DFT (r2SCAN) run on one additional Cl atom incorporated in an amorphous Ta4N matrix, one cell, lowest-energy site, 5 × Ta at 2.43, 2.46, 2.68, 2.76, 2.78 Å (remark: a most stable site has a host atom moved to another place, and a lower one may have been missed; a learned potential made the glass) finished: Cl Bader charge = -0.88 e, estimated partial volume per Cl atom = 15.6 Å³, largest displacement of any host atom (here N) = 3.06 Å